formula	symmetry	system	method	remark	result
alumotantite (AlTaO4)	-	Si dopant on an Al site	r²SCAN with HSE06 band edges	further charges may be stable	no. of unpaired e⁻ (charge +1) 0.00; no. of unpaired e⁻ (charge 0) 1
wurtzite GaN	-	O_i migration, q = 0	RPA+ on HSE06's orbitals	this method missed its lab check	migration energy barrier Em within the (0 0 1) plane 1.86 eV
La5RuPb3	P63/mcm	(11-20) surface, ending in La over 2 Pb	r²SCAN	-	azimuthally averaged tensile surface stress 0.6 N/m
BaCaCuF6	Imma	(010) surface, ending in half a plane of F over BaCaF2, from the bulk band edges	HSE	-	VBM depth below vacuum 8.2 eV
β-Ga2O3	C2/m	Fe–S complex (Fe_Ga–S_O)	HSE	Fe_Ga–S_O(+6) may not be converged; Fe_Ga–S_O(+5) may not be converged; the host may rearrange around Fe_Ga–S_O(+5); the host may rearrange around Fe_Ga–S_O(+6)	(6+/5+) transition level above the valence band 0.46 eV; (6+/5+) transition level below the conduction band 3.72 eV
AgTiO(AsO4)	C2/c	(110) surface, ending in O over AgOAs, from the bulk band edges	r²SCAN	-	CBM depth below vacuum 4.9 eV
MnNi2Al3(001) surface	P4/mmm	Al-terminated, with Mn beneath	r²SCAN	-	workfunction 4.2 eV
Y6Co2Ga	Immm	dilute Al solute	r²SCAN	it replaces Ga; with a chemical potential of -1.67 eV for the replaced atom	E_sol relative to the pure solute element -1.30 eV
C3H12Li2N6O7S	C2/c	(001) surface, ending in half a plane of H over half a plane of H, HON, H, N, Li, H2O, C3O3N2S, H2O, Li, N, H, HON and 2 H	r²SCAN+rVV10	-	outward relaxation of surface H atoms relative to the slab center 0.15 angstrom
BaAgSF	P4/nmm	antisite F on the S sublattice	r²SCAN with HSE06 band edges	further charges may be stable	(1+/1-) transition level above the valence band 1.43 eV; (1+/1-) transition level below the conduction band 1.09 eV
w-BN	P63mc	self-trapped hole	r²SCAN	no self-trapped carrier was found	energy gain upon self-trapping 0.00 eV
takedaite (Ca3(BO3)2)	-	Pr dopant on a Ca site	HSE	4f levels left out	(1+/1-) transition level above the valence band 5.49 eV; (1+/1-) transition level below the conduction band 1.26 eV
InSn(BF4)F2	C2	-	r²SCAN+rVV10	-	layer exfoliation energy 8.7 meV/Å^2; E_exfoliation 26 meV per atom; interlayer binding energy without relaxation of the isolated layer 12.1 meV/Å^2; vacuum level shift ΔE_vac across the layer 1.21 eV; single-layer thickness (outermost atoms, center to center) 4.02 angstrom
TiSn9O20	C2/m	-	r²SCAN with HSE06 band edges	only lower bounds	p-type doping limit above the VBM 0.83 eV; n-type pinning energy below the conduction band minimum -1.54 eV
ZrSiO4	I41/amd	Al on Si's site next to N on O's site	r²SCAN	Al_Si–N_O(+4) has rearranged away from the named sites	(4+/3+) transition level above the valence band 0.41 eV
inverse perovskite Ba3SiO(100) surface	-	terminated by 2 Ba, with Si beneath	r²SCAN+rVV10	The ionisation energy lies outside the usual range, so it may be wrong	outward relaxation of surface Ba atoms relative to the slab center -0.27 angstrom